Crystal & Symmetry & Case & Functional & Remark & Calculated electronic band gap [eV] \\
\hline
LaIn$_2$BiTe$_4$ & #10 & +1.2% (001) biaxial strain & HSE06 & - & 0.00 \\
BaNiBr$_6$ & #166 & - & HSE06 & doubtful & 0.72 \\